DFT results

BaGaSnH (space group P3m1) was studied in r2SCAN meta-GGA, where its lattice parameter along the a axis equals 4.561 Å, its c-axis length equals 5.384 Å, its volumetric mass density equals 5.593 g/cm^3, its average nearest-neighbour interatomic distance equals 2.209 Å and its minimum interatomic distance equals 1.716 Å.
chalcopyrite AgAlS2 was studied in SevenNet-l3i5+D3(BJ) (machine-learned potential), where its elastic stiffness constant C44 equals 11.98 GPa, its Voigt-Reuss-Hill Poisson ratio ν_VRH equals 0.410, its longitudinal sound speed in the polycrystalline material equals 4.782 km/s, its transverse elastic wave velocity in the polycrystal equals 1.869 km/s and its ΘD (elastic) equals 228.9 K.